Computed values

We ran r2SCAN+rVV10 on triclinic C$_{10}$H$_{11}$Br$_2$CuNO$_5$S (space group P$\bar{1}$) and found that its N magnetic moment is 0.06 μ_B and its Cu magnetic moment is 0.66 μ_B.
When triclinic C$_{16}$H$_{32}$CoN$_6$O$_{14}$ (space group P$\bar{1}$) is calculated with r2SCAN+rVV10, the Co magnetic moment is 2.60 μ_B.